HSE06 run on Pd₄Mg₃Al (space group P4/mmm), P4/mmm atomic arrangement with 50% mixed pairs (remark: doubtful: it includes the strain energy of another functional's geometry) finished: energy relative to the Im-3m order = -7.091 meV/atom
optB88-vdW run on V₄MnMo₃ (space group P4/mmm), P4/mmm atomic arrangement with 50% mixed pairs (remark: doubtful: it includes the strain energy of another functional's geometry) finished: energy relative to the Im-3m order = -3.044 meV/atom
LAK run on Ni3AgIn4 (space group P4/mmm), P4/mmm order with 50% unlike pairs (remark: doubtful: it includes the strain energy of another functional's geometry) finished: energy relative to the Im-3m order = -25.40 meV/atom